gallium nitride, $\mathrm{Fe_{Ga}}$–$\mathrm{Li_{Ga}}$ center, charge -1, spin 3, about Cs symmetry, nucleus: Ga with 4 N at 1.92 to 1.95 Å, 5.23 Å from the atom with the most spin
functional: DD-PBE0 on HSE06 geometries
remark: a state with opposed spins is lower; not HSE06's ground state
⁶⁹Ga quadrupolar coupling constant C$_{Q}$: 13.4 MHz
Voronoi spin population of the atom: -0.003 electrons

amorphous indium gallium zinc oxide with an atomic ratio of In:Ga:Zn = 2:3:1, O atom (bonded to 4 In; 3.73 Å from the defect) at an O vacancy (charge +2; the missing O was bonded to 2 In, 1 Ga and 1 Zn; nearest metals In at 2.3 Å, In at 2.6 Å, Zn at 2.7 Å, Ga at 2.7 Å and In at 3.4 Å)
functional: HSE06 on r2SCAN geometries
remark: such values missed their lab check; a learned potential made the glass
¹⁷O quadrupolar coupling constant C_Q: -1.66 MHz

amorphous indium gallium zinc oxide with an atomic ratio of In:Ga:Zn = 1:1:2, O atom (bonded to 1 Ga and 2 Zn; 3.42 Å from the defect) at an O vacancy holding one H (charge -1; as H on metal; the missing O was bonded to 1 In, 1 Ga and 2 Zn; nearest metals In at 2.0 Å, Zn at 2.0 Å, Zn at 2.1 Å, Ga at 2.2 Å and Zn at 3.4 Å)
functional: DFT (r2SCAN)
remark: not checked against measurements; a learned potential made the glass; metals trap two of the electrons, and in HSE06 such forms are almost never as stable as charge +1; without the cell's charged background, about 0.2 eV higher per unit of positive charge; with the core hole its sign may differ
initial-state ΔBE(O 1s) vs. the O mean in the defect-free film: -0.27 eV
initial-state O 1s core-level shift (CLS) from the same atom's binding energy in the pristine structure: -0.03 eV

titanium diboride (space group P6/mmm), carbon trapped by the titanium vacancy, C (3 B neighbours), off-lattice host B, energy incl. vacancy formation, C delivered from CH$_{4}$ with H$_{2}$ released, μ_Ti = pure Ti
functional: RPBE on rescaled r2SCAN geometries
remark: not checked against measurements
E$_{sol}$ (no ZPE): 8.84 eV
E$_{sol}$ incl. r2SCAN ZPE: 8.31 eV

nitrogen solute at the Σ11[1-10](113) symmetrical tilt grain boundary in face-centered cubic gold, 0.71 nm² per solute atom
functional: RPBE
remark: only its sign in r2SCAN was checked against measurements
change in ideal work of separation per segregant atom, Rice-Wang thermodynamic model, segregant at its most favourable site on either fracture surface (negative if embrittling): -0.92 eV

Ru(0001), with a full layer of H in fcc hollows, surface Ru atom (bonded to 3 H and 9 Ru, and to Si of the adsorbate; 0.2 Å above the adsorbate-free surface's top heavy atom; one of 2 alike) beside intact adsorbed SiH3, coverage 0.99 per nm²
functional: r2SCAN on r2SCAN+rVV10 geometries
remark: a bond of the surface opens
ground-state Bader charge of Ru: 0.04 e
Ru Bader charge (core-hole state, incl. hole charge): -0.26 e

wurtzite GaN co-doped with Mg (16.7% of cation sites) and Hf (16.7% of cation sites), (0001) film with ε$_{xx}$ = ε$_{yy}$ = 0% in the film plane, one Ga$_{32}$Mg$_{8}$Hf$_{8}$N$_{48}$ SQS supercell, all dipoles reversed together via the layered hexagonal structure
functional: DFT-PBEsol
remark: not checked against measurements
energy barrier for polarization reversal: 325.7 meV per formula unit
energy of the switched state relative to the initial state, with the dopant sites unchanged: -1.2 meV per formula unit
spontaneous polarisation along c, taken as half the switched charge: 120.5 μC/cm²

GaN (wurtzite), Fe content 4.17% of cation sites, no applied stress, one SQS realization with cell contents Ga$_{46}$Fe$_{2}$N$_{48}$, uniformly poled (one domain)
functional: hybrid DFT (HSE06)
remark: the same calculation in r2SCAN+rVV10 missed its lab check
d33 piezoelectric coefficient: 2.6 pm/V
d31 piezoelectric coefficient: -1.4 pm/V
d15 piezoelectric coefficient: -2.9 pm/V
effective piezoelectric coefficient d33,f of a clamped film along c: 1.94 pm/V

aluminum nitride, $\mathrm{Ca_{Al}}$–$\mathrm{H_{i}}$ center, total magnetization (μB): 0 for q = 0, 1 for q = -1, metastable minimum for q = -1
functional: hybrid DFT (HSE06)
remark: one charge is never the lowest (negative U); one vibration describes it poorly; from an extrapolated curve; such values missed their lab check
Huang–Rhys S of the final charge state -1 after a vertical transition at the geometry of charge state 0: 23

amorphous indium gallium zinc oxide with an atomic ratio of In:Ga:Zn = 3:1:1, Zn atom (neighbours O at 1.84, 1.93, 1.94 and 2.10 Å; nearest metal Ga at 2.89 Å; 2.39 Å from the defect) at an O vacancy (charge +2; the missing O was bonded to 1 In, 1 Ga and 1 Zn; nearest metals In at 2.1 Å, Ga at 2.1 Å, Zn at 2.4 Å, In at 3.2 Å and Ga at 3.3 Å)
functional: LAK on r2SCAN geometries
remark: such values missed their lab check; a learned potential made the glass; the sign means little, as η is near 1
zinc-67 quadrupolar coupling C_Q: 29.6 MHz
EFG asymmetry parameter η: 0.96

aluminum antimonide, $\mathrm{Gd_{Al}}$
functional: DD-RSH-CAM
remark: spin-orbit coupling matters here, and is left out; a charge may not be stable; 4f levels left out
trap level E$_{t}$ − E$_{v}$ (+2/0): 0.16 eV
trap depth E$_{c}$ − E$_{t}$ (+2/0): 1.63 eV
trap level E$_{t}$ − E$_{v}$ (0/-1): 1.76 eV
trap depth E$_{c}$ − E$_{t}$ (0/-1): 0.04 eV

the reaction ZrI3* → ZrI2* + I* on Al-terminated D023-ZrAl3(110)
functional: RPBE//rev-vdW-DF2
remark: this method puts whole depositions too far uphill
Δ$_{r}$E for separately adsorbed species: -0.46 eV

SiHCl$_{3}$* → SiCl$_{3}$* + H* on Cl-precovered, Si-terminated NbSi$_{2}$(10-12) (9.1 Cl/nm²), 1.53 nm² surface supercell
functional: optB88-vdW//rev-vdW-DF2
remark: the same calculation in rev-vdW-DF2 missed its lab check on clean surfaces' barriers; the layer has a lower arrangement that the search missed; the surface itself rearranges; counts from the reactant's rearranged layer; the top may be too high, as its layer is in a higher form than the reactant's; the search may have missed a lower arrangement of the layer; may include a further rebuilding of the surface; the clean surface's value is doubtful
transition-state destabilization relative to the clean surface, both energies referenced to the gas (positive = less stable): 1.71 eV

NH$_{3}$-promoted Si–C hydrolysis in water of Si(OSiH$_{3}$)$_{2}$(OH)-CH$_{3}$ (a cluster model of low-k organosilicate glass), 3 additional explicit H₂O, etchant at 1 mol L⁻¹, associative reaction path
functional: PBE0-D3(BJ)/SMD//B3LYP-D4
remark: this method missed its lab check
G$_{rel}$ of the reactant complex (RC) at 25 °C, with the infinitely separated reactants set to zero: 12.9 kJ mol⁻¹
Gibbs energy of activation for TS1 measured from the separated reactants (Si-O formation and H transfer, 25 °C): 68.1 kJ mol⁻¹
relative Gibbs energy of the intermediate adduct (25 °C, separated reactants taken as zero): 60.0 kJ mol⁻¹
free energy of the second transition state (Si–C bond breaking and hydrogen transfer) relative to the isolated reactants at 25 °C: 159.2 kJ mol⁻¹
ΔG(separated reactants → product complex) at 25 °C: -72.1 kJ mol⁻¹

rutile (titanium dioxide), $\mathrm{Y_{Ti}}$, charge 0, spin 1/2, about C1 symmetry, nucleus: O with 3 Ti at 1.93 to 2.04 Å, 2.73 Å from the atom with the most spin
functional: hybrid DFT (HSE06)
smallest-magnitude principal value of the ¹⁷O hyperfine tensor: -0.95 MHz
¹⁷O HFC principal value A$_{ii}$ (second largest in magnitude): -1.27 MHz
¹⁷O A-tensor eigenvalue of largest magnitude: -17.3 MHz
core-polarization contribution to the ¹⁷O isotropic hyperfine coupling constant: 4.47 MHz

AlH(CH3)2F + RuF4 → Al(CH3)2F + RuHF4 reaction with all species adsorbed on Al/Ru-terminated RuAl(110)
functional: rev-vdW-DF2
remark: this method puts whole depositions too far uphill
Δ$_{r}$E for separately adsorbed species: 0.05 eV

densified amorphous SiO2, reaction Si-O + NH3 → Si-NH2 + H-O of one molecule with one Si-O bond, at the bond with the lowest transition state found
functional: r2SCAN+rVV10
remark: barely checked against measurements; the glass is a bond-switching model; probably about 0.2 eV too low, to judge by coupled cluster on molecules
activation barrier ΔE‡ referenced to the molecule's most stable precursor state at the bond: 0.87 eV

β-Ga2O3 (space group C2/m), S on O's site next to a vacancy of Ga, on the Ga site with 4 O neighbours at a mean 1.84 Å and the O site with 3 Ga neighbours at a mean 1.87 Å, net spin 1 μB at charge 0 and 0 μB at charge -1
functional: HISS
remark: the same atoms are lower as another defect; the host also self-traps holes; such values missed their lab check
vertical optical emission energy, defect to valence band, charge -1 before capture: 2.20 eV
optical ionization energy (vertical) for hole detrapping from charge 0: 4.97 eV

gas-phase dissociative ionization e⁻ + Pt(MeCp)Me2(NH2) → Pt(MeCp)Me(NH2) + CH3⁺ + 2 e⁻
functional: B2GP-PLYP-D3(BJ)//ωB97X-D3(BJ)
remark: not checked against measurements
reaction threshold energy from thermochemistry at 0 K: 11.71 eV

activated complex through which ReF$_{6}$ and BH$_{3}$ exchange ligands in the gas phase to form ReHF$_{5}$ and BH$_{2}$F, spin doublet, elementary step 2 of 2
functional: ωB97X-D3(BJ)
d(B–F) for the bond formed by the reaction: 1.37 angstrom
Mayer bond order of the B–F bond formed in the reaction: 0.97

hydroxylated α-Al2O3(0001), with 15.3 bridging OH per nm², N atom (in a molecule with no bond to the surface; bonded to 2 C and Ta; N-C 1.45 Å, N-Ta 1.98 Å) of intact adsorbed Ta(NMe2)5, coverage 0.73 per nm²
functional: HSE06 ΔSCF on r2SCAN+rVV10 geometries
remark: its lab check passed, but had no case like this
N 1s core-level binding energy (CLBE, from the surface's pre-adsorption vacuum level, aligned to one measured peak): 402.79 eV

Si(001)–SiO$_{2}$ interface subjected to a biaxial compression of 1.5%, O atom (bonded to 2 Si at 1.55 to 1.70 Å with an angle of 173°; 3.2 Å from the defect's centre; 5.7 Å into the amorphous SiO2 from the interface) at interstitial H (charge -1; 5.1 Å into the amorphous SiO2 from the interface) in a stack
functional: HSE06 ΔSCF
remark: atoms' shifts narrowly missed their lab check; one small model of the interface
O 1s BE shift vs. the same atom without the defect: -2.37 eV

GeO$_{2}$ in the amorphous state, reaction Ge-O + HCl → Ge-Cl + H-O of one molecule with one Ge-O bond, attack at the Ge of one GeO4 unit, 1.74 Å bond picked for low final-state energy, leaving O shared by 2 Ge with a bridging angle of 136°
functional: rev-vdW-DF2 on r2SCAN+rVV10 geometries
remark: not checked against measurements; a learned potential made the glass
pre-reactive complex energy relative to the separated reactants (free molecule and empty glass): -0.43 eV

initially clean InP(110) after adsorption of 5.4 Cl atoms per nm², removal of one surface atom as PCl3(g), surface unit cell of 1.47 nm²
functional: RPBE//r2SCAN+rVV10
remark: not checked against measurements; a rebuilt layer, which a real surface needn't reach; an upper bound
minimum removal energy over the sites sampled, any ligands coming from the surface: 1.97 eV